| formula | symmetry | case | theory | remark | surface energy [J/m²] |
|---|---|---|---|---|---|
| (201)-oriented Al<sub>2</sub>HfO<sub>5</sub> surface | Pbam, orthorhombic | - | r2SCAN meta-GGA | - | 1.52 |
| Zn3In2Ge3Te9 | P3m1 | (0001) surface | r2SCAN+rVV10 | - | 0.19 |
| Al2SbAs | R3m | (01-18) surface | r2SCAN+rVV10 | - | 0.81 |
| (11-1)-oriented LiZn<sub>10</sub>GaGe<sub>8</sub>Se<sub>16</sub>S<sub>12</sub> surface | C2, monoclinic | - | r2SCAN+rVV10 | - | 0.58 |
| (20-23)-oriented CoV<sub>3</sub>N<sub>4</sub> surface | P6<sub>3</sub>/mmc, hexagonal | - | r2SCAN meta-GGA | - | 2.72 |
| (011)-oriented PbCu<sub>4</sub>Au<sub>3</sub>O<sub>12</sub> surface | P2, monoclinic | - | r2SCAN meta-GGA | - | 1.04 |
| Li6MgTe4 | P42/nmc | (100) surface | r2SCAN meta-GGA | - | 0.36 |
| (100)-oriented tricalcium divanadate surface | I4<sub>1</sub>22, tetragonal | - | r2SCAN meta-GGA | perhaps lowered by a distortion | 1.01 |
| TaNb2SnC2 | P63/mmc | (10-11) surface | r2SCAN meta-GGA | - | 1.70 |
| (1 3 2)-oriented Ni3GaAlSi4 surface | Imm2 | without spin polarization | r2SCAN meta-GGA | - | 1.60 |
| (11-23)-oriented Sm<sub>2</sub>TaC<sub>2</sub>N surface | P-3m1, trigonal | - | r2SCAN meta-GGA | - | 1.44 |
| (001)-oriented ZnNiP<sub>2</sub>S<sub>6</sub> surface | P2/m, monoclinic | - | r2SCAN+rVV10 | - | 0.15 |
| (10-11)-oriented Sr<sub>5</sub>PtBi<sub>3</sub> surface | P6<sub>3</sub>/mcm, hexagonal | - | r2SCAN+rVV10 | - | 0.71 |
| (102)-oriented BiCu<sub>2</sub>BS<sub>4</sub> surface | I-4, tetragonal | - | r2SCAN meta-GGA | - | 0.11 |
| Sc3Rh4Al | R-3m | (01-18) surface | r2SCAN meta-GGA | - | 1.83 |
| (102)-oriented ordered BeTe<sub>0.75</sub>Se<sub>0.25</sub> surface | I-42m, tetragonal | - | r2SCAN+rVV10 | - | 0.59 |